DFT results

- Nb<sub>4</sub>As<sub>3</sub>Te<sub>2</sub> [R3m]: optB86b-vdW density 7.71 g cm⁻³, decomposition energy (negative if stable) 52 meV per atom, DOS at the Fermi level 0.54 per eV per atom
- CdInGeAsSeCl<sub>2</sub> [P3m1]: r2SCAN density 4.53 g cm⁻³, cohesive energy (E<sub>coh</sub>) 2.96 eV per atom
- KNaCuAsSe<sub>4</sub> [I-4]: r2SCAN+rVV10 density 4.14 g cm⁻³, decomposition energy (negative if stable) 12 meV per atom, cohesive energy (E<sub>coh</sub>) 3.17 eV per atom
- zinc indium aluminum oxide (Zn<sub>3</sub>InAlO<sub>6</sub>) [R3m]: r2SCAN density 5.72 g cm⁻³, decomposition energy (negative if stable) 34 meV per atom, cohesive energy (E<sub>coh</sub>) 4.53 eV per atom
- cubic HfNbRe₂ [Fm3̄m]: r2SCAN+rVV10 density 16.09 g cm⁻³, decomposition energy (negative if stable) 15 meV per atom, cohesive energy (E<sub>coh</sub>) 7.73 eV per atom, DOS at the Fermi level 0.55 per eV per atom
- BaSr7Si4O16 [P1]: r2SCAN density 4.68 g cm⁻³, decomposition energy (negative if stable) 5 meV per atom, cohesive energy (E<sub>coh</sub>) 6.10 eV per atom
- lanthanum bismuth oxide (La<sub>3</sub>BiO<sub>3</sub>) [C2/c]: r2SCAN density 6.44 g cm⁻³, decomposition energy (negative if stable) -44 meV per atom, cohesive energy (E<sub>coh</sub>) 6.29 eV per atom, DOS at the Fermi level 0.15 per eV per atom
- kamiokite (Fe<sub>2</sub>Mo<sub>3</sub>O<sub>8</sub>): r2SCAN+U density 5.98 g cm⁻³ [measured: density 5.96 g/cm³ (kamiokite, measured specific gravity)]
- ordered Hf<sub>0.25</sub>Zr<sub>0.5</sub>Ti<sub>0.25</sub>Pt [Pm]: r2SCAN density 13.48 g cm⁻³, decomposition energy (negative if stable) 20 meV per atom, cohesive energy (E<sub>coh</sub>) 6.78 eV per atom, DOS at the Fermi level 0.44 per eV per atom
- LiZnGaAs2 [P-4m2]: r2SCAN density 5.00 g cm⁻³, decomposition energy (negative if stable) 75 meV per atom, cohesive energy (E<sub>coh</sub>) 2.81 eV per atom
- ZnAl<sub>4</sub>P<sub>4</sub>S [P3m1]: r2SCAN density 2.68 g cm⁻³, decomposition energy (negative if stable) 14 meV per atom, cohesive energy (E<sub>coh</sub>) 4.01 eV per atom
- Sb<sub>5</sub>Te<sub>4</sub> [P-3m1]: r2SCAN+D4 density 6.59 g cm⁻³, decomposition energy (negative if stable) 64 meV per atom, DOS at the Fermi level 0.43 per eV per atom
- titanium vanadium oxide (Ti<sub>5</sub>V<sub>2</sub>O<sub>13</sub>) [P-1]: r2SCAN+U density 4.36 g cm⁻³, decomposition energy (negative if stable) 17 meV per atom
- LiCo3Ni4Si14 [C2/m]: r2SCAN density 4.97 g cm⁻³, decomposition energy (negative if stable) 34 meV per atom, cohesive energy (E<sub>coh</sub>) 4.92 eV per atom, DOS at the Fermi level 0.12 per eV per atom
- Ag [I-43d]: r2SCAN density 10.23 g cm⁻³, decomposition energy (negative if stable) 32 meV per atom, cohesive energy (E<sub>coh</sub>) 2.84 eV per atom, DOS at the Fermi level 0.31 per eV per atom [measured: Ag (cubic close-packed, Fm-3m): density 10.5 g/cm³; Ag (fcc, Fm-3m): cohesive energy 284.6 kJ/mol]
- LaNiSn<sub>2</sub> intermetallic [Cmcm]: r2SCAN density 7.67 g cm⁻³, decomposition energy (negative if stable) -25 meV per atom, cohesive energy (E<sub>coh</sub>) 4.47 eV per atom, DOS at the Fermi level 0.46 per eV per atom
- nickel tungsten oxide (Ni<sub>3</sub>WO<sub>6</sub>) [R3]: r2SCAN+U density 7.33 g cm⁻³, decomposition energy (negative if stable) 56 meV per atom
- strontium thulium indium oxide (SrTmInO<sub>4</sub>) [Pmc2<sub>1</sub>]: r2SCAN density 7.56 g cm⁻³, decomposition energy (negative if stable) 14 meV per atom
- CsTlZrTe3 [P21/c]: r2SCAN density 5.72 g cm⁻³, decomposition energy (negative if stable) -14 meV per atom, cohesive energy (E<sub>coh</sub>) 3.57 eV per atom
- vanadium chromium manganese silicide (V<sub>2</sub>CrMnSi) [R3m]: r2SCAN density 6.24 g cm⁻³, decomposition energy (negative if stable) 78 meV per atom, cohesive energy (E<sub>coh</sub>) 4.45 eV per atom, DOS at the Fermi level 0.00 per eV per atom
- In4C6Te5 [P-3m1]: r2SCAN+rVV10 density 5.43 g cm⁻³, decomposition energy (negative if stable) 49 meV per atom, cohesive energy (E<sub>coh</sub>) 4.83 eV per atom, DOS at the Fermi level 0.21 per eV per atom
- NaCl-type TbTe: r2SCAN+rVV10 density 8.24 g cm⁻³, decomposition energy (negative if stable) 33 meV per atom, DOS at the Fermi level 0.53 per eV per atom
- B2AsP [P-4m2]: r2SCAN density 4.19 g cm⁻³, decomposition energy (negative if stable) 29 meV per atom, cohesive energy (E<sub>coh</sub>) 4.94 eV per atom
- YCr(BO<sub>3</sub>)<sub>2</sub> [R-3]: r2SCAN+U density 4.21 g cm⁻³, decomposition energy (negative if stable) 14 meV per atom
- SrAs<sub>2</sub>O<sub>6</sub> [P-31m]: r2SCAN density 4.93 g cm⁻³, decomposition energy (negative if stable) -93 meV per atom, cohesive energy (E<sub>coh</sub>) 4.66 eV per atom
- α-LaS<sub>2</sub> [P2<sub>1</sub>/c]: r2SCAN+rVV10 density 4.88 g cm⁻³, decomposition energy (negative if stable) -12 meV per atom, cohesive energy (E<sub>coh</sub>) 5.64 eV per atom [measured: LaS2 (cubic): density 4.83 g/cm³; LaS2 (phase not stated): cohesive energy 377.81 kcal/mol]
- Rh<sub>2</sub>Ir intermetallic [I4<sub>1</sub>/amd]: r2SCAN density 15.88 g cm⁻³, decomposition energy (negative if stable) 11 meV per atom, cohesive energy (E<sub>coh</sub>) 6.02 eV per atom, DOS at the Fermi level 1.06 per eV per atom
- SiC [P6<sub>3</sub>]: r2SCAN density 3.11 g cm⁻³, decomposition energy (negative if stable) 87 meV per atom, cohesive energy (E<sub>coh</sub>) 6.35 eV per atom [measured: SiC (phase not stated): density 3.16 g/cm³, cohesive energy 6.15 eV per atom]
- MgIn<sub>6</sub>As<sub>4</sub>Se<sub>4</sub> [P-42m]: r2SCAN+rVV10 density 5.22 g cm⁻³, cohesive energy (E<sub>coh</sub>) 3.32 eV per atom
- Ge3Te4 [R-3m]: r2SCAN density 5.79 g cm⁻³, cohesive energy (E<sub>coh</sub>) 2.96 eV per atom, DOS at the Fermi level 0.336 per eV per atom
- lanthanum lutetium scandium oxide (LaLuSc<sub>2</sub>O<sub>6</sub>) [Pmc2<sub>1</sub>]: r2SCAN density 6.58 g cm⁻³, decomposition energy (negative if stable) 41 meV per atom, cohesive energy (E<sub>coh</sub>) 7.14 eV per atom
- Ba5O4 [Immm]: r2SCAN+rVV10 density 5.76 g cm⁻³, decomposition energy (negative if stable) 59 meV per atom, cohesive energy (E<sub>coh</sub>) 4.96 eV per atom, DOS at the Fermi level 0.34 per eV per atom